Simulation summary

We ran r²SCAN on Al$_{3}$Sc in Pm-3m (L1₂, equal biaxial tensile strain within (111), zero stress normal to the plane) and found that its Al–Al bond length (most elongated bond, biaxial strain ε = 10%) is 3.176 Å.
We ran r²SCAN on NiAl$_{3}$ in Pnma (cementite structure with lattice parameters c < a < b, uniaxial tensile stress in the [010] direction, transverse stresses relaxed) (remark: past the first instability in r2SCAN) and found that its interatomic distance for the most elongated Al–Al neighbor pair under 12.5% tensile strain is 3.453 Å, its interatomic distance for the most elongated Al–Al neighbor pair under 13.5% tensile strain is 3.506 Å, its interatomic distance for the most elongated Al–Al neighbor pair under 15% tensile strain is 3.591 Å and its interatomic distance for the most elongated Al–Al neighbor pair under 17.5% tensile strain is 3.715 Å.